Within DFT-PBEsol, a neutral Si vacancy (site 1 of 2) in Ge2Si (P21) (24-atom cell, Si-rich) is found to have an E_f of 2.1 eV.
A sheet of Bi₂SSeI₂ (No. 6) (1 monolayer) was studied in rVV10, where its cleavage energy Ecl equals 0.3 J m⁻².
Within DFT-PBEsol, zinc on the indium site (site 3 of 3) in In₃Ga₅P₂As₆ (No. 1) (site fraction 1/6) is found to have a ΔE_sub of 0.2 eV.
Ti₃Ir (No. 71) was studied in BLYP, where its average DOS within approximately ±0.4 eV of the Fermi level equals 1.057 states/eV per atom.
Pd₆Sn₂Si (No. 189) was studied in DFT-PBEsol (remark: without LO-TO splitting), where its highest optical phonon frequency at Γ equals 364 1/cm.
Within PET-OMAD-S (machine-learned potential), MgHgS₂ (No. 8) is found to have a lowest ω_opt(Γ) (< 0 if imaginary) of 46.77 1/cm.
Within DFT-PBEsol, Y₂CuGa (No. 225) is found to have an average DOS within approximately ±0.2 eV of the Fermi level of 0.814 states/eV per atom, a Fermi-surface average of vF of 2.361 10⁵ m/s, a Voigt–Reuss–Hill shear modulus of 36.42 GPa, a VRH-averaged elastic modulus E of 94.07 GPa, a second-order elastic constant C11 of 112.8 GPa and a second-order elastic constant C12 of 56.35 GPa.
Cu₂HgGeTe₂S₂ (No. 42) was studied in DFT-PBEsol, where its ΔEf equals -0.2 eV per atom.